Calculated properties

formula; space group; case; experiment; functional; remark; result
PdNi; -; thin (11-20)-oriented layer, about 8 Å thick, with Fe for the outermost Pd; -; DFT (PBEsol); -; "mean density of states in a window of roughly ±0.2 eV centred on EF 1.129 states/eV per atom; spin polarization P close to the Fermi level -73.59 %; largest atomic spin magnetic moment 3.211 μ_B"
cubic U3Bi4; #220; -; a = 9.35 Å (Th3P4 type); DFT (PBEsol); -; lattice parameter a 9.216 Å
tetragonal Mg3IrAu2; #123; -; -; PET-OMat-S (machine-learned potential); -; E_form -0.52 eV/atom
LuPtP; P-6m2; -; -; DFT (PBEsol); -; volume per atom 17.8 A^3/atom
monoclinic Zn3SnSi2O9; #5; -; -; HSE06+BSE; -; refractive index at 589 nm including excitonic effects 1.803
cubic Fe5Al8; #217; tin substitutional on aluminum (11-fold site), 1 in 16; -; r2SCAN meta-GGA; -; "mean density of states in a window of roughly ±0.4 eV centred on EF 0.379 states/eV per atom; spin polarization P close to the Fermi level -21.37 %; total spin magnetic moment of the cell 17.31 μ_B; largest atomic spin magnetic moment 2.408 μ_B"
CsNa2Ag3P2; C2/m; -; -; r2SCAN meta-GGA; -; "c lattice constant 7.576 Å; ρ 4.739 g/cc; average nearest-neighbour interatomic distance 2.775 Å; Cs–neighbour distance averaged over the 18 closest atoms 3.725 Å"
rhombohedral YFeGe2; #166; neutral germanium antisite on the iron site, 32-atom cell, from the pure elements; -; r2SCAN meta-GGA; not the ground state; energy of formation 1.31 eV
tetragonal RuCo2Cu; #123; iron substitutional on copper, 1 in 8; -; SevenNet-0 (machine-learned potential); -; energy of substitution -0.46 eV
cubic NiAl2; #225; -; -; r2SCAN meta-GGA; -; "lattice parameter a 5.634 Å; ρ 4.184 g/cc; average nearest-neighbour interatomic distance 2.440 Å; Ni–neighbour distance averaged over the 8 closest atoms 2.440 Å"
ZrTiSe4; P2/m; Sb substituting for Ti, 1 in 4; -; GFN1-xTB (tight binding); -; mean density of states in a window of roughly ±0.4 eV centred on EF 0.776 states/eV per atom
cubic ordered Fe3Si0.25Ge0.75; #221; -; -; PBEsol+DMFT; -; computed bandgap 0.00 eV